Formula & System & Method & Remark & Result \\
\hline
bare (110)-oriented tantalum surface & ordered monolayer of the amine C4H11N (R-NH2 → RNH2*, R = butyl), 3.72 molecules per nm², 2 per cell & BEEF-vdW on rev-vdW-DF2 geometries & this kind of calculation missed its lab check; such changes were mostly too negative & WF shift vs. uncoated substrate -2.57 eV \\
uncovered (110) surface of SnO$_{2}$ with the rutile structure & ordered monolayer of the amine C4H11N (R-NH2 → RNH2*, R = butyl), 3.11 molecules per nm², 2 per cell & r²SCAN+rVV10 on rev-vdW-DF2 geometries & this kind of calculation missed its lab check; sensitive to the slab's thickness; such changes were mostly too negative & vacuum level shift ΔE$_{vac}$ on coating, excluding band bending -2.46 eV \\
ZrO$_{2}$($\bar{1}$11) (monoclinic, clean surface) & ordered monolayer of the amine C10H6F17N (R-NH2 → RNH2*, R = 1H,1H,2H,2H-perfluorodecyl), 2.25 molecules per nm², 1 per cell & BEEF-vdW on rev-vdW-DF2 geometries & this kind of calculation missed its lab check; such changes were mostly too negative & vacuum level shift ΔE$_{vac}$ on coating, excluding band bending -0.60 eV \\
bare tetragonal SrTiO3(001), SrO-ended & ordered monolayer of the sulfonic acid C6H6O3S (R-SO3H → RSO3* + H*, R = phenyl, H* on a surface anion), 3.3 molecules per nm², 1 per cell & rev-vdW-DF2 & this kind of calculation missed its lab check; such changes were mostly too negative & vacuum level shift ΔE$_{vac}$ on coating, excluding band bending 0.91 eV \\
unfunctionalized GaN(10$\bar{1}$0) & ordered monolayer of the amine C10H6F17N (R-NH2 → RNH2*, R = 1H,1H,2H,2H-perfluorodecyl), 2.43 molecules per nm², 2 per cell & rev-vdW-DF2 & this kind of calculation missed its lab check; such changes were mostly too negative; protons moved, so the layer isn't quite the equation's product & vacuum level shift ΔE$_{vac}$ on coating, excluding band bending 0.10 eV \\
OH-terminated α-Al$_{2}$O$_{3}$(0001) with a bridging OH density of 15.3 nm⁻² & ordered monolayer of the aminosilane C10H12F5NSi (O-H* + R-SiMe2(NMe2) → O-SiMe2R* + HNMe2, R = pentafluorophenyl), 3.41 molecules per nm², 2 per cell & r²SCAN+rVV10 on rev-vdW-DF2 geometries & this kind of calculation missed its lab check; such changes were mostly too negative; includes a rearrangement of the surface & vacuum level shift ΔE$_{vac}$ on coating, excluding band bending 2.86 eV \\
unfunctionalized NiAl(110) & ordered monolayer of the carboxylic acid C8H8O2 (R-COOH → RCOO* + ½ H2, R = benzyl), 4.33 molecules per nm², 2 per cell & BEEF-vdW on rev-vdW-DF2 geometries & this kind of calculation missed its lab check; such changes were mostly too negative & WF shift vs. uncoated substrate -1.54 eV \\
bare (111)-oriented platinum surface & ordered monolayer of the thiol C12H23F3S (R-SH → RS* + ½ H2, R = 12,12,12-trifluorododecyl), 4.28 molecules per nm², 2 per cell & r²SCAN+rVV10 on rev-vdW-DF2 geometries & this kind of calculation missed its lab check; such changes were mostly too negative & WF shift vs. uncoated substrate -0.46 eV \\
bare (111)-oriented nickel surface & ordered monolayer of the thiol C12H26S (R-SH → RS* + ½ H2, R = dodecyl), 3.85 molecules per nm², 1 per cell & optB88-vdW on rev-vdW-DF2 geometries & this kind of calculation missed its lab check; such changes were mostly too negative; noisy by about 0.05 eV & WF shift vs. uncoated substrate -1.89 eV \\
bare rutile TiO2(110) & ordered monolayer of the carboxylic acid C7HF5O2 (R-COOH → RCOO* + H*, R = pentafluorophenyl, H* on a surface anion), 2.61 molecules per nm², 1 per cell & r²SCAN+rVV10 on rev-vdW-DF2 geometries & this kind of calculation missed its lab check; sensitive to the slab's thickness; such changes were mostly too negative & vacuum level shift ΔE$_{vac}$ on coating, excluding band bending -0.70 eV \\
bare (111)-oriented silver surface & ordered monolayer of the phosphonic acid C11H23O3P (R-PO(OH)2 → RPO3H* + ½ H2, R = undec-10-enyl), 3.47 molecules per nm², 1 per cell & r²SCAN+rVV10 on rev-vdW-DF2 geometries & this kind of calculation missed its lab check; such changes were mostly too negative & WF shift vs. uncoated substrate -0.33 eV \\
bare WC(0001), ending in W & ordered monolayer of the amine C8H19N (R-NH2 → RNH2*, R = octyl), 5.47 molecules per nm², 2 per cell & optB88-vdW on rev-vdW-DF2 geometries & this kind of calculation missed its lab check; such changes were mostly too negative; noisy by about 0.05 eV & WF shift vs. uncoated substrate -3.06 eV \\
bare (110)-oriented copper surface & ordered monolayer of the amine C18H39N (R-NH2 → RNH2*, R = octadecyl), 3.72 molecules per nm², 1 per cell & BEEF-vdW on rev-vdW-DF2 geometries & this kind of calculation missed its lab check; such changes were mostly too negative; a thicker slab binds a little more weakly & WF shift vs. uncoated substrate -2.18 eV \\